DFT results

| formula | space group | method | remark | enthalpy of mixing ΔH_mix from the I-42d end members AgAlSe2 and NaAlSe2 [meV per atom] |
|---|---|---|---|---|
| AgAl2NaSe4 | No. 82 | r²SCAN | doubtful: the cell and its end members may not have kept one structure | 12.10 |